Simulation summary

Compound	System	Functional	Remark	Result
splitting of the silicon–bromine bond of Si(SiH3)3–Br (a cluster mimicking silicon etched with a halogen) by HF2⁻ in water	4 further explicit waters, etchant at 1 mol/L, associative path	ωB97M-V/SMD//B3LYP-D4	this method missed its lab check; no saddle was found, so a constrained structure stands in for it	Eel(TS1, Si-F formation) − Eel(separated reactants) -40.3 kJ mol⁻¹; electronic energy of the silicon–bromine bond cleavage transition state (TS2) referenced to the infinitely separated reactants -69.8 kJ mol⁻¹
aqueous-phase reaction of HF2⁻ with SiF3-SiH2SiH3 (Si cluster model) that breaks the Si-Si bond	3 further explicit waters, etchant at 1 mol/L, associative path	ωB97M-V/SMD//B3LYP-D4	this method missed its lab check; no saddle was found, so a constrained structure stands in for it	Eel(TS1, Si-F formation) − Eel(separated reactants) -30.2 kJ mol⁻¹